Calculated properties

bare Ag(111) surface, ordered monolayer of the phosphonic acid C6H2F5O3P (R-PO(OH)2 → RPO3H* + ½ H2, R = pentafluorophenyl), 3.47 molecules per nm², 2 per cell
functional: r2SCAN+rVV10 on rev-vdW-DF2 geometries
remark: this kind of calculation missed its lab check; such changes were mostly too negative
change in work function on coating: 1.09 eV

wurtzite ZnO, clean (10-10) surface, ordered monolayer of the thiol C12H23F3S (R-SH → RS* + H*, R = 12,12,12-trifluorododecyl, H* on a surface anion), 3.98 molecules per nm², 2 per cell
functional: rev-vdW-DF2
remark: this kind of calculation missed its lab check; such changes were mostly too negative
change in work function on coating (the step in the vacuum level, with no band bending): 0.75 eV

bare Co(0001), ordered monolayer of the thiol C11H25NS (R-SH → RS* + ½ H2, R = 11-aminoundecyl), 3.81 molecules per nm², 1 per cell
functional: r2SCAN+rVV10 on rev-vdW-DF2 geometries
remark: this kind of calculation missed its lab check; such changes were mostly too negative
change in work function on coating: -2.15 eV

bare Ir(111) surface, ordered monolayer of the thiol C7H8S (R-SH → RS* + ½ H2, R = benzyl), 5.24 molecules per nm², 2 per cell
functional: BEEF-vdW on rev-vdW-DF2 geometries
remark: this kind of calculation missed its lab check; such changes were mostly too negative
change in work function on coating: -1.97 eV

pristine RuO2(110), ordered monolayer of the phosphonic acid C4H11O3P (R-PO(OH)2 → RPO3H* + H*, R = butyl, H* on a surface anion), 3.4 molecules per nm², 2 per cell
functional: BEEF-vdW on rev-vdW-DF2 geometries
remark: this kind of calculation missed its lab check; r2SCAN+rVV10's magnetism here may be an artefact; such changes were mostly too negative; a proton has passed between the heads, so the equation gives their average form; without spin, though the layer may be magnetic
change in work function on coating: -0.52 eV

bare NiAl(110), ordered monolayer of the sulfonic acid C12H26O3S (R-SO3H → RSO3* + ½ H2, R = dodecyl), 4.33 molecules per nm², 1 per cell
functional: rev-vdW-DF2
remark: this kind of calculation missed its lab check; such changes were mostly too negative
change in work function on coating: -1.40 eV

bare rutile GeO2(110), ordered monolayer of the thiol C6H6S (R-SH → RS* + H*, R = phenyl, H* on a surface anion), 2.8 molecules per nm², 1 per cell
functional: optB88-vdW on rev-vdW-DF2 geometries
remark: this kind of calculation missed its lab check; sensitive to the slab's thickness; such changes were mostly too negative
change in work function on coating (the step in the vacuum level, with no band bending): -1.68 eV

bare Ta(110) surface, ordered monolayer of the alkyne C8H6 (R-C≡CH → RCC* + ½ H2, R = phenyl), 5.21 molecules per nm², 2 per cell
functional: optB88-vdW on rev-vdW-DF2 geometries
remark: this kind of calculation missed its lab check; such changes were mostly too negative; noisy by about 0.05 eV
change in work function on coating: -0.80 eV

pristine GaN(10-10), ordered monolayer of the sulfonic acid C8H18O3S (R-SO3H → RSO3* + H*, R = octyl, H* on a surface anion), 3.04 molecules per nm², 1 per cell
functional: rev-vdW-DF2
remark: this kind of calculation missed its lab check; such changes were mostly too negative
change in work function on coating (the step in the vacuum level, with no band bending): -0.43 eV

bare Re(0001) surface, ordered monolayer of the amine C8H19N (R-NH2 → RNH2*, R = octyl), 4.36 molecules per nm², 2 per cell
functional: rev-vdW-DF2
remark: this kind of calculation missed its lab check; such changes were mostly too negative
change in work function on coating: -2.86 eV

bare rutile TiO2(110), ordered monolayer of the carboxylic acid C12H25NO2 (R-COOH → RCOO* + H*, R = 11-aminoundecyl, H* on a surface anion), 5.23 molecules per nm², 2 per cell
functional: BEEF-vdW on rev-vdW-DF2 geometries
remark: this kind of calculation missed its lab check; sensitive to the slab's thickness; such changes were mostly too negative; not every molecule is bonded to the surface; protons moved, so the layer isn't quite the equation's product
change in work function on coating (the step in the vacuum level, with no band bending): -2.05 eV

bare CoSi2(111), ending in a Si-Co-Si trilayer, ordered monolayer of the thiol C6H6S (R-SH → RS* + ½ H2, R = phenyl), 3.28 molecules per nm², 2 per cell
functional: r2SCAN+rVV10 on rev-vdW-DF2 geometries
remark: this kind of calculation missed its lab check; such changes were mostly too negative
change in work function on coating: -1.60 eV

bare Cu(110) surface, ordered monolayer of the thiol C6H6S (R-SH → RS* + ½ H2, R = phenyl), 3.72 molecules per nm², 1 per cell
functional: rev-vdW-DF2
remark: this kind of calculation missed its lab check; without the metal adatoms that real thiolates bind; such changes were mostly too negative; a thicker slab binds a little more weakly
change in work function on coating: -0.59 eV

pristine MgO(100), ordered monolayer of the phosphonic acid C8H19O3P (R-PO(OH)2 → RPO3H* + H*, R = octyl, H* on a surface anion), 4.55 molecules per nm², 2 per cell
functional: BEEF-vdW on rev-vdW-DF2 geometries
remark: this kind of calculation missed its lab check; such changes were mostly too negative; protons moved, so the layer isn't quite the equation's product; the molecules pull a cation off the surface, and may etch it
change in work function on coating (the step in the vacuum level, with no band bending): 0.19 eV

bare AlN(10-10), ordered monolayer of the phosphonic acid C6H7O3P (R-PO(OH)2 → RPO3H* + H*, R = phenyl, H* on a surface anion), 2.59 molecules per nm², 2 per cell
functional: rev-vdW-DF2
remark: this kind of calculation missed its lab check; such changes were mostly too negative; protons moved, so the layer isn't quite the equation's product
change in work function on coating (the step in the vacuum level, with no band bending): 0.57 eV

Si(111), with one OH on each top Si atom, ordered monolayer of the aminosilane C10H17NSi (O-H* + R-SiMe2(NMe2) → O-SiMe2R* + HNMe2, R = phenyl), 2.61 molecules per nm², 2 per cell
functional: rev-vdW-DF2
remark: this kind of calculation missed its lab check; such changes were mostly too negative
change in work function on coating (the step in the vacuum level, with no band bending): -0.11 eV

bare Ni(111) surface, ordered monolayer of the alkyne C12H5F17 (R-C≡CH → RCC* + ½ H2, R = 1H,1H,2H,2H-perfluorodecyl), 2.75 molecules per nm², 1 per cell
functional: optB88-vdW on rev-vdW-DF2 geometries
remark: this kind of calculation missed its lab check; such changes were mostly too negative; noisy by about 0.05 eV
change in work function on coating: 0.20 eV

bare Mo(110) surface, ordered monolayer of the sulfonic acid C6H6O3S (R-SO3H → RSO3* + ½ H2, R = phenyl), 4.77 molecules per nm², 2 per cell
functional: r2SCAN+rVV10 on rev-vdW-DF2 geometries
remark: this kind of calculation missed its lab check; such changes were mostly too negative
change in work function on coating: -3.02 eV

H-terminated Ge(111) (one H per surface Ge atom), ordered monolayer of the alkene C12H7F17 (Ge-H* + R-CH=CH2 → Ge-CH2CH2R*, R = 1H,1H,2H,2H-perfluorodecyl), 2.89 molecules per nm², 2 per cell
functional: rev-vdW-DF2
remark: this kind of calculation missed its lab check; such changes were mostly too negative
change in work function on coating (the step in the vacuum level, with no band bending): 0.58 eV

bare WC(0001), ending in W, ordered monolayer of the phosphonic acid C4H11O3P (R-PO(OH)2 → RPO3H* + ½ H2, R = butyl), 4.55 molecules per nm², 1 per cell
functional: rev-vdW-DF2
remark: this kind of calculation missed its lab check; such changes were mostly too negative
change in work function on coating: -2.92 eV

bare Pt(111) surface, ordered monolayer of the phosphonic acid C11H26NO3P (R-PO(OH)2 → RPO3H* + ½ H2, R = 11-aminoundecyl), 3.75 molecules per nm², 1 per cell
functional: optB88-vdW on rev-vdW-DF2 geometries
remark: this kind of calculation missed its lab check; such changes were mostly too negative; noisy by about 0.05 eV
change in work function on coating: -2.37 eV

bare Nb(110) surface, ordered monolayer of the phosphonic acid C4H11O3P (R-PO(OH)2 → RPO3H* + ½ H2, R = butyl), 5.21 molecules per nm², 2 per cell
functional: r2SCAN+rVV10 on rev-vdW-DF2 geometries
remark: this kind of calculation missed its lab check; such changes were mostly too negative
change in work function on coating: -2.73 eV

4H-SiC(0001), with one OH on each top Si atom, ordered monolayer of the silanetriol C10H7F17O3Si (O-H* + R-Si(OH)3 → O-Si(OH)2R* + H2O, R = 1H,1H,2H,2H-perfluorodecyl), 3.49 molecules per nm², 2 per cell
functional: BEEF-vdW on rev-vdW-DF2 geometries
remark: this kind of calculation missed its lab check; on the hexagonally stacked one of this polytype's two terraces; such changes were mostly too negative; the silanes aren't cross-linked; the uncoated slab has two close forms, which differ in work function
change in work function on coating (the step in the vacuum level, with no band bending): 0.94 eV

bare monoclinic HfO2(001), ordered monolayer of the phosphonic acid C7H9O3P (R-PO(OH)2 → RPO3H* + H*, R = benzyl, H* on a surface anion), 3.79 molecules per nm², 2 per cell
functional: rev-vdW-DF2
remark: this kind of calculation missed its lab check; such changes were mostly too negative; the surface may rebuild to a lower form; includes a rearrangement of the surface
change in work function on coating (the step in the vacuum level, with no band bending): -1.51 eV